r²SCAN predicts that the polar Pca2₁ phase of HfO2 with 3.12 cat.% Ba and compensating vacancies on 1.56% of O sites (in-plane lattice fixed to the polar phase's (001) plane at -2% biaxial strain, most stable orientation of this phase, one Hf31BaO63 special quasirandom structure) (remark: not checked against measurements) has a smallest pseudocubic lattice constant of 4.932 Å, an intermediate pseudo-cubic cell parameter of 5.164 Å and a longest pseudocubic lattice constant of 5.286 Å. r2SCAN+rVV10 predicts that the reaction SiH2Cl2(g) → SiH2Cl* + Cl* (dissociative adsorption; the two halves go to facing atoms of two dimer rows) at whichever two nearby dimer atoms give the lowest path (bare Si and bare Si) on 2×1-reconstructed clean Si(001) surface at +3.0% biaxial in-plane strain (surface supercell of 2.51 nm²) (remark: a bare dimer is flat rather than buckled in some state; on this stretched face a flat dimer may be lower) has a TS distance between the two Si atoms that become bonded of 3.28 Å, a R(Cl-Si) in the transition-state geometry, new bond of 2.88 Å, a transition-state interatomic distance of the Si–Cl bond broken in the reaction of 2.10 Å and a lower bound on the imaginary frequency of the transition state of 72 cm⁻¹. r²SCAN predicts that hydrogen interstitial (H_i) in amorphous In-Zn oxide with In:Zn = 1:2 (charge -1, hydroxyl O bonded to Zn at 2.07 Å and In at 2.25 and 2.26 Å, next O at 1.74 Å from H) (remark: a learned potential made the glass; this method's wavenumbers just missed their lab check) has a harmonic wavenumber of the O–H stretching mode of 3141 cm⁻¹, an O-H bond length of 0.993 Å and a q_Bader(H) of 0.59 e. LDA gives wurtzite AlN containing 41.7 at.% chromium relative to total cations (stress-free, Al28Cr20N48 SQS supercell, one configuration) (remark: not checked against measurements; an electronic state is unsure) an a-axis length of 3.093 Å and a lattice parameter c of 4.938 Å. HSE06 gives a pair made of an O substitutional on P and H in an interstitial position (O_{P}–H_{i}) in gallium phosphide (most favourable atomic arrangement for each defect charge) (remark: not checked against measurements) a min eig(Pij), elastic dipole tensor, q = +2, EF − E_VBM = 0 (positive for expansion) of 0.7 eV, an intermediate principal value of the elastic dipole tensor (positive = expansive) for charge state +2, Fermi level at the VBM of 7.2 eV and a maximum eigenvalue of the elastic dipole tensor Pij for q = +2 and EF = E_VBM (positive = expansive) of 8.3 eV. LAK predicts that BaAg2Sn2 in I4/mmm (crystal structure from r2SCAN) has a ρ₀λ product along a (constant mean free path approximation) of 19.2 ×10⁻¹⁶ Ω m², a ρ₀λ product along c (constant mean free path approximation) of 13.0 ×10⁻¹⁶ Ω m² and a resistivity × mean free path (constant MFP, based on direction-averaged conductivity) of 16.6 ×10⁻¹⁶ Ω m². HSE06-D3(BJ)//r2SCAN+rVV10 gives H2 adsorbed on amorphous Si3N4 with 4.3 NH2 and 4.3 NH per nm², carrying the product of N-H* + Ru(EtCp)(dmpd) → N-Ru(EtCp)* + Hdmpd (supercell area of 1.16 nm²) (remark: not checked against measurements; includes a rearrangement of the surface; one patch of a glass that a learned potential made; the precursor's own reaction is doubtful; the reference surface relaxed to a lower form; the slab has a lower form) an adsorption energy for molecular (undissociated) adsorption, negative if favourable of -0.29 eV. HSE06 gives an O atom (bonded to 2 Hf at 1.94 to 2.00 Å with an angle of 124°; 1.6 Å into the amorphous HfO2 from the interface) in a stack of HfO2 on Ge(001) (remark: one small model of the interface) an IAO partial charge on O in the ground state of -0.77 e. r²SCAN gives a Ga atom (bonded to 4 O; to 5 O without the defect; 2.24 Å from the defect) at an O vacancy holding one H (charge +1; as H on metal; the missing O was bonded to 3 Ga and 1 Zn; nearest metals Ga at 1.8 Å, Ga at 2.2 Å, Ga at 2.3 Å, Zn at 2.3 Å and Ga at 2.9 Å) in amorphous mixed oxide of indium, gallium and zinc in the atomic proportions 1:3:2 (remark: such values missed their lab check; a learned potential made the glass) a ⁷¹Ga quadrupole coupling constant (C_Q) of -19.1 MHz and an asymmetry parameter η of the electric field gradient tensor of 0.81. r2SCAN+rVV10 gives zinc blende AlN with In on 4.17% of the cation sites (stress-free, one quasi-random Al46In2N48 cell) (remark: not checked against measurements) an energy difference from the wurtzite phase, E − E_wurtzite of 43.6 meV per formula unit. RPBE predicts that CsCl-structured IrAl(110) on both sides of 7.9 Cl atoms per square nanometre (lower layer first, close-packed rows parallel) (remark: the same calculation in r2SCAN missed its lab check; an idealized interface; a small or negative work is unsure) has a separation energy per unit area at the weakest plane of -0.10 J m-2. rev-vdW-DF2 gives the reaction CH3CH(CH3)CH3* → CH3C(CH3)CH3* + H* on N-terminated ε-TaN(10-11) (remark: not checked against measurements) a reaction energy with each species adsorbed separately of -0.55 eV.